Calculated properties

Task: estimate the BEEF-vdW on rev-vdW-DF2 geometries result for an ordered monolayer of the alcohol C8H18O (R-OH → RO* + H*, R = octyl, H* on a surface anion) on bare tetragonal SrTiO3(001), TiO2-ended (1-molecule cell, 3.3 molecules/nm²) (remark: this kind of calculation missed its lab check; such changes were mostly too negative).
Answer: work function change upon coating (vacuum level shift, no band bending) -0.62 eV

Task: estimate the HSE06 ΔSCF on r²SCAN+rVV10 geometries result for a C atom (bonded to 2 H, O and C) of intact adsorbed EtOH on clean p(2×2)-reconstructed Si0.5Ge0.5(100) surface with asymmetric dimers (surface concentration Γ = 0.82 nm⁻²) (remark: one random arrangement of the alloy; less sure, as electrons probably drifted into a level that the hole pulls down).
Answer: C 1s core-level binding energy (CLBE, from the surface's pre-adsorption vacuum level, aligned to one measured peak) 292.20 eV

Task: estimate the HSE result for a complex of oxygen-site nitrogen and germanium-site hafnium in quartz-type GeO2 (charge +1, spin 1, about C1 symmetry, nucleus: N with 1 Ge at 1.90 Å and 1 Hf at 2.35 Å, part of the defect and with the most spin).
Answer: p-orbital spin population in the atom's PAW sphere 1.203 electrons

Task: estimate the r²SCAN+rVV10 result for Pd_4 cluster on the clean RuAl(110) surface (most stable structure located, not reacted with the substrate) (remark: this method missed its lab check; the program warned about an electronic state; the slab's magnetism may be an artefact).
Answer: E_b/n relative to isolated adatoms (positive = attractive) 0.09 eV, dissociation energy for loss of one atom as an isolated adatom 0.14 eV, mean adsorption energy per atom relative to free atoms (positive = exothermic) 4.40 eV and energy required to break up into separate 2- and 2-atom clusters on the surface 0.20 eV

Task: estimate the binary-encounter-Bethe (BEB) theory on G0W0 levels//ωB97X-D3(BJ) result for gaseous Rh(OH)2 (name: dihydroxorhodium) (remark: not checked against measurements).
Answer: maximum total electron-impact ionization cross section 10.5 Å² and electron energy at the ionization cross section maximum 85 eV

Q: What does PBE0-D3(BJ)/SMD//B3LYP-D4 give for neutral Si–O bond hydrolysis in Si(OSiH3)2(OH)–OH (SiO2 cluster model) in water (3 additional explicit water molecules, pure water, associative pathway, not the lowest one found) (remark: this method missed its lab check)?
A: The Gibbs free energy barrier at 25 °C (largest rise from the reactants or any preceding minimum) is 85.6 kJ/mol.

Q: What does r²SCAN-D4/SMD//B3LYP-D4 give for the aqueous cleavage of the Mo-O bond of MoO2(OH)-OMoO2OH (a cluster model of MoO3) by water (6 further explicit waters, in pure water, hydrolysis) (remark: this method missed its lab check; the change with temperature is unreliable; the metal has fewer neighbors than in many solids, so may react far more easily than its film; the metal may hold too few waters; ωB97M-V's barriers on metals are below measured ones; forms with a further bridge, which can be much lower, were left out)?
A: The common logarithm of the transition-state theory (TST) rate per bond per second in pure water at 80 °C is 5.1 and the common logarithm of the transition-state theory (TST) rate per bond per second in pure water at 160 °C is 6.4.

Task: estimate the RPBE on r²SCAN geometries result for interstitial Pd in TaSi2 (P6222) (remark: not checked against measurements).
Answer: Pd defect formation energy (reference: elemental bulk Pd) 2.94 eV